Calculated properties

Q: What does r²SCAN+rVV10//rev-vdW-DF2 give for the reaction of adsorbed ZrCl$_4$ with adsorbed AlI$_2$ to adsorbed AlClI$_2$ and adsorbed ZrCl$_3$ on Al-terminated D0₂₃-ZrAl$_3$(110) (remark: the same calculation in rev-vdW-DF2 missed its lab check; close to its periodic image, so may depend on the cell's size)?
A: The activation barrier from the separately adsorbed reactants is 1.22 eV.

Q: What does r²SCAN+rVV10 give for a polar Pca2_1 HfO$_2$(001) slab between the Ti faces of two TiN(111) electrodes shorted together (8 cation planes thick, rock-salt TiN strained to fit the film, abrupt single-domain model, polarization counted from cubic fluorite, with 1 O added for each outermost cation at its top interface, polarized away from the top interface, at the interface that the polarization points away from) (remark: not checked against measurements)?
A: The areal density of contacts from the film's O to the electrode's Ti is 43.3 per nm², the shortest length of contacts from the film's O to the electrode's Ti is 1.94 Å, the mean length of contacts from the film's O to the electrode's Ti is 2.12 Å, the areal density of contacts from the film's Hf to the electrode's Ti is 25.5 per nm², the shortest length of contacts from the film's Hf to the electrode's Ti is 3.01 Å and the mean length of contacts from the film's Hf to the electrode's Ti is 3.47 Å.